With derived from HSE06, and from the study of doping limits (r²SCAN+rVV10, against HSE06's band edges), we obtain for SrLaInSeS3 (Pnma) a span between the two doping limits of 0.84 eV.
With derived from HSE06, and from the study of doping limits (r²SCAN, against HSE06's band edges), we obtain for MgAl6SiAs8 (Pmn21) a span between the two doping limits of 0.58 eV.
With derived from HSE06, and from the study of doping limits (r²SCAN, against HSE06's band edges), we obtain for Li3Ga2N3 (P63mc) a span between the two doping limits of 0.69 eV.
Calculations on LiAl5Sb4Te2 (C2) with derived from HSE06, and from the study of doping limits (r²SCAN+rVV10, against HSE06's band edges) yield a span between the two doping limits of 0.45 eV.